Simulation summary

compound	space group	functional	result
Bi3NbO7	C2221	MACE-MPA-0 (machine-learned potential)	mean atomic volume 15.4 Å3/atom
Sc2S2Se	Immm	SCAN+rVV10	calculated E_gap 1.52 eV